DFT results

the intermediate in the aqueous oxidation of the Si-Si bond of SiH(OH)-Si on an edge of a ten-atom cage cut from silicon and capped with H, as on a (100) face (a cluster model of silicon) by ClO⁻, 3 further explicit waters, etchant at 1 mol/L, multistep oxidation; at this point: adduct by ωB97M-V/SMD//B3LYP-D4 -> Si(central)–Si(leaving) Wiberg index 0.89, IAO partial charge of the central Si 0.76 e, IAO charge on the leaving Si -0.01 e
second transition state in the aqueous oxidation of the Si-Si bond of SiH(OH)-Si on an edge of a ten-atom cage cut from silicon and capped with H, as on a (100) face (a cluster model of silicon) by H2O2 with HF, 3 further explicit waters, etchant at 1 mol/L, its parts already together, multistep oxidation; at this point: Si-O forms, Si-Si breaks, O-O breaks and 3 H transfers by ωB97M-V/SMD//B3LYP-D4 -> Si(central)–Si(leaving) Wiberg index 0.68, IAO partial charge of the central Si 0.88 e, IAO charge on the leaving Si -0.01 e
earliest intermediate in the solution-phase (aqueous) Si-Si bond cleavage of Si(SiH3)(OH)2-SiH3 (silicon cluster model) by HF2⁻, 6 further explicit waters, etchant at 1 mol/L, associative path; at this point: adduct by ωB97M-V/SMD//B3LYP-D4 -> Si(central)–Si(leaving) Wiberg index 0.81, IAO partial charge of the central Si 1.21 e, IAO charge on the leaving Si 0.18 e, Si-F Wiberg bond order (new bond) 0.37
the first transition state in the aqueous cleavage of the Si-Si bond of SiH2(NH2)-SiH3 (a cluster model of silicon-rich nitride) by water, 3 further explicit waters, in pure water, associative path; at this point: Si-O forms and 4 H transfers by ωB97M-V/SMD//B3LYP-D4 -> Si(central)–Si(leaving) Wiberg index 0.99, IAO partial charge of the central Si 0.74 e, IAO charge on the leaving Si 0.37 e, WBI(Si–O, forming) 0.23
second transition state in the aqueous cleavage of the Si-Si bond of SiH(SiH3)F-SiH3 (a cluster model of silicon) by acid hydrolysis with H3O⁺, 3 further explicit waters, etchant at 1 mol/L, associative path; at this point: Si-Si breaks and 2 H transfers by ωB97M-V/SMD//B3LYP-D4 -> Si(central)–Si(leaving) Wiberg index 0.36, IAO partial charge of the central Si 1.14 e, IAO charge on the leaving Si -0.10 e
intermediate in the aqueous cleavage of the Si-Si bond of Si(OH)3-SiH2BH3⁻ (a cluster model of boron-doped silicon) by HF2⁻, 3 further explicit waters, etchant at 1 mol/L, associative path; at this point: adduct by ωB97M-V/SMD//B3LYP-D4 (remark: continuum solvation is poor at so high a charge) -> Si(central)–Si(leaving) Wiberg index 0.89, IAO partial charge of the central Si 1.50 e, IAO charge on the leaving Si 0.22 e, Si-F Wiberg bond order (new bond) 0.41
intermediate in the aqueous cleavage of the Si-Si bond of SiF3-SiH3 (a cluster model of silicon) by acid hydrolysis with H3O⁺, 3 further explicit waters, etchant at 1 mol/L, associative path; at this point: adduct by ωB97M-V/SMD//B3LYP-D4 -> Si(central)–Si(leaving) Wiberg index 0.90, IAO partial charge of the central Si 1.64 e, IAO charge on the leaving Si 0.30 e, Si-O Wiberg bond order (new bond) 0.65
second intermediate in the aqueous cleavage of the Si-Si bond of SiH(SiH3)(OH)-SiH3 (a cluster model of silicon) by HF with H3O⁺, 3 further explicit waters, etchant at 1 mol/L, its parts already together, associative path; at this point: adduct by ωB97M-V/SMD//B3LYP-D4 -> Si(central)–Si(leaving) Wiberg index 0.98, IAO partial charge of the central Si 0.68 e, IAO charge on the leaving Si 0.37 e, Si-F Wiberg bond order (new bond) 0.49
the first transition state in the aqueous oxidation of the Si-Si bond of Si(OH)3-Si(SiH3)3 (a cluster model of silicon) by HO2⁻, 3 further explicit waters, etchant at 1 mol/L, multistep oxidation; at this point: Si-O forms and H transfer by ωB97M-V/SMD//B3LYP-D4 -> Si(central)–Si(leaving) Wiberg index 0.83, IAO partial charge of the central Si 1.58 e, IAO charge on the leaving Si -0.27 e, WBI(Si–O, forming) 0.19
second transition state in the aqueous oxidation of the Si-Si bond of SiH3-SiH3 (a cluster model of silicon) by HO2⁻, 4 further explicit waters, etchant at 1 mol/L, multistep oxidation; at this point: Si-O forms, Si-Si breaks, O-O breaks and H transfer by ωB97M-V/SMD//B3LYP-D4 -> Si(central)–Si(leaving) Wiberg index 0.68, IAO partial charge of the central Si 0.68 e, IAO charge on the leaving Si 0.32 e
first transition state in the aqueous cleavage of the Si-Si bond of Si(SiH3)2F-SiH3 (a cluster model of silicon) by HF with H3O⁺, 3 further explicit waters, etchant at 1 mol/L, its parts already together, associative path; at this point: Si-F forms and 2 H transfers by ωB97M-V/SMD//B3LYP-D4 -> Si(central)–Si(leaving) Wiberg index 0.97, IAO partial charge of the central Si 0.51 e, IAO charge on the leaving Si 0.41 e, WBI(Si–F, forming) 0.19
first transition state in the aqueous cleavage of the Si-Si bond of SiHF2-SiH3 (a cluster model of silicon) by HF with H3O⁺, 3 further explicit waters, etchant at 1 mol/L, its parts already together, associative path; at this point: Si-F forms by ωB97M-V/SMD//B3LYP-D4 -> Si(central)–Si(leaving) Wiberg index 0.95, IAO partial charge of the central Si 1.32 e, IAO charge on the leaving Si 0.35 e, WBI(Si–F, forming) 0.17
the first intermediate in the aqueous cleavage of the Si-Si bond of SiH(SiH3)(OH)-SiH3 (a cluster model of silicon) by NH2O⁻, 3 further explicit waters, etchant at 1 mol/L, associative path; at this point: adduct by ωB97M-V/SMD//B3LYP-D4 -> Si(central)–Si(leaving) Wiberg index 0.92, IAO partial charge of the central Si 0.74 e, IAO charge on the leaving Si 0.32 e
second transition state in the aqueous cleavage of the Si-Si bond of SiF3-SiF3 (a cluster model of silicon) by F⁻, 3 further explicit waters, etchant at 1 mol/L, associative path; at this point: Si-F forms and 3 H transfers by ωB97M-V/SMD//B3LYP-D4 -> Si(central)–Si(leaving) Wiberg index 0.78, IAO partial charge of the central Si 1.62 e, IAO charge on the leaving Si 1.51 e, WBI(Si–F, forming) 0.17